Simulation summary

Within r²SCAN, crystalline InGaZnO4 (R3m) containing 7.7×10²⁰ cm⁻³ of substitutional Tl on 6.25% of the Ga positions (Ga and Zn ordered into separate layers, periodic impurities in the neutral charge state, lattice vectors from r2SCAN before doping, SOC off) (remark: not checked against measurements) is found to have an impurity scattering potential for electrons (rms matrix element times cell volume) at q = 0.60 Å⁻¹ and 1.09 eV from the conduction band edge of 190 eV Å³.

Within r2SCAN on r2SCAN+rVV10 geometries, a Ti atom (in Cl3Ti; bonded to 3 Cl, and to O of the surface) of the adsorbed product of the step O-H* + TiCl4 → O-TiCl3* + HCl on (OH + H)/Si0.5Ge0.5(100) (Si–OH and Ge–H on each dimer, alternate sides of the row) (coverage 0.82 × 10¹⁴ cm⁻²) (remark: one random arrangement of the alloy; the product may have lower forms; less sure, as electrons probably drifted into a level that the hole pulls down) is found to have a Bader charge of Ti with the core hole (hole charge included) of 1.76 e and a change in adsorbate Bader electron population from the ground state to the core-hole state (overestimates electron transfer) of 0.84.

Within PW6B95-D3(BJ)//ωB97X-D3(BJ), the precursor complex in the gas-phase ligand metathesis of RhCl3 with SiH2Cl2 giving RhHCl2 and SiHCl3 (spin multiplicity 1) (remark: not checked against measurements; a ground state's spin is unsure) is found to have a relative enthalpy at 298 K (vs. separated reactants) of -68.0 kJ mol⁻¹.

A magnesium-for-indium substitution next to a gallium-for-indium substitution in bixbyite indium sesquioxide [Ia-3, #206] (charge 0, spin 1/2, on the In site with 6 O at a mean 2.18 Å and the In site with 6 O at a mean 2.19 Å, about C1 symmetry, nucleus: Mg with 6 O at 2.09 to 2.19 Å, part of the defect, 2.15 Å from the atom with the most spin) was studied in PBEsol on HSE06 geometries (remark: a lower, rearranged state exists), where its ²⁵Mg nuclear quadrupole coupling constant equals -3.98 MHz and its atomic spin population (Voronoi partitioning) equals -0.005 electrons.

Within r2SCAN-D4/SMD//B3LYP-D4 with no outer waters, the aqueous equilibrium [Sc(H2O)7]³⁺ + C10H12N2O8⁴⁻ ⇌ [Sc(C10H12N2O8)(H2O)]⁻ + 6 H2O (ligand, in any protonation state: ethylenediaminetetraacetate) (remark: the same calculation in ωB97M-V/SMD missed its lab check; the method's mean absolute error on like measurements is 10.1 log units) is found to have a log10 of the association constant at 25 °C of 62.3.

[Ba(H2O)9]2+ (solvent: water) (tricapped trigonal prismatic, singlet) was studied in ωB97M-V/SMD//B3LYP-D4 with no outer waters, where its Wiberg bond index for Ba–O(aqua) equals 0.04.

Within PBEsol on rescaled r2SCAN geometries, an isolated [111] wire in vacuum, 0.65 nm in diameter, of tantalum mononitride (TaN) [Fm-3m, #225] (24-atom Ta12N12 repeat unit, axial transport at 300 K) (remark: not checked against measurements; partly reconstructed from the ideal cut; functionals differ widely on its moments) is found to have a ballistic Landauer conductance at μ − EF = -0.2 eV of 0.802 G₀, a ballistic Landauer conductance at μ − EF = -0.1 eV of 0.535 G₀, a ballistic Landauer conductance at μ − EF = +0.1 eV of 0.520 G₀ and a ballistic Landauer conductance at μ − EF = +0.2 eV of 1.04 G₀.

the reaction Rh(acac)(CO)2* + H* → Rh(CO)2* + Hacac* on Rh(100) (Hacac: acetylacetone (enol), acac: acetylacetonate) was studied in rev-vdW-DF2 (remark: this method missed its lab check; DFT didn't follow the whole path), where its Ea relative to separately adsorbed reactants equals 1.52 eV.

A rhenium-for-indium substitution in indium(III) phosphide (InP) (lowest formation energy configuration for each q) was studied in DD-r2SCAN, where its (2+/+) level relative to the valence band maximum equals 0.27 eV, its dε(+2/+1)/dP, referenced to the VBM equals -30 meV/GPa and its rate of change with pressure of EC − ET for the (+2/+1) level equals 118 meV/GPa.

Within ωB97X-D3(BJ), the gas-phase reaction MoO2Br2 + Si(NH2)4 → MoO2(NH2)Br + SiBr(NH2)3 (second reactant: a molecular model of an amino group; surface modeled: silicon nitride) (remark: the pair has a much lower bound form, so the molecule may stay on the site instead) is found to have a reaction entropy ΔSr (298 K, 1 bar) of 26.1 J/(mol K) and a ΔZPVE from reactants to products of -2.8 kJ mol⁻¹.

Within PBEsol on HSE06 geometries, vanadium in an interstitial position next to substitutional gold in elemental silicon (Si) (charge 0, spin 1, about C3v symmetry, nucleus: Si with 4 Si at 2.36 to 2.42 Å and 1 V at 2.74 Å, 2.74 Å from the atom with the most spin, mean of 3 alike) is found to have an atomic spin population (Voronoi partitioning) of 0.072 electrons.

Li dissolved in elemental silver (Ag) [Fm-3m, #225] was studied in RPBE on r2SCAN geometries (remark: the same calculation in r2SCAN missed its lab check on differences between solutes), where its equilibrium activation energy for diffusion by the vacancy mechanism, relative to its most stable site equals 1.17 eV.

the (0001) surface of AlN with an F : top-Al ratio of 3 : 4, loaded with 1.0 HF/nm² (lateral cell area of 1.00 nm²) was studied in r2SCAN+rVV10 (remark: a rebuilt layer, which a real surface needn't reach; the polar slab has an unscreened field), where its mean q_Bader(F) for added F bonded to 1 Al and 1 H equals -0.82 e, its mean F–Al interatomic distance for added F bonded to 1 Al and 1 H equals 1.800 angstrom and its avg. F–H bond length, added F coordinated by 1 Al and 1 H atoms equals 1.096 angstrom.

the cleavage of SiH3Cl* into SiH2Cl* and H* on the (100) face of Co/Si-terminated CoSi predosed with 3.2 Me-amd per square nanometre (1.56 nm² cell, Me-amd: N,N'-dimethylacetamidinate) was studied in rev-vdW-DF2 (remark: not checked against measurements; the surface itself rearranges; the layer rearranges into a higher form than its reference, and a lower one may exist; it may split as it lands; the layer rearranges into a lower form than its reference; the layer has a lower arrangement that the search missed), where its ΔE_rxn (species adsorbed separately) equals -0.61 eV.

Within r2SCAN+rVV10//rev-vdW-DF2, the reaction Ni(iPr-dad)2* → Ni(CH3CH(CH3)NCHCHNC(CH3)CH3)(iPr-dad)* + H* on Ni/Si-terminated NiSi(111) precovered with 3.9 CH3 per nm² (1.54 nm² cell, iPr-dad: 1,4-diisopropyl-1,4-diazabutadiene) (remark: the same calculation in rev-vdW-DF2 missed its lab check on clean surfaces' barriers; any barrier to entering the layer is left out) is found to have an Ea,app (from the gas-phase reactant) of -0.73 eV.

Within TASK, indium vacancy near the Al2O3/In0.5Ga0.5As(110) interface (d = 2.6 Å from interface 2 into In0.5Ga0.5As, bottom (110) face of In0.5Ga0.5As facing Al2O3, 4-fold As coordination) (remark: one site in one model; a metastable level in HSE06; the defect moves or rebonds away from this site; includes a wider rearrangement of the stack; the same calculation in HSE06 missed its lab check) is found to have an E(+1/0) − EV, with EV of In0.5Ga0.5As of 0.78 eV.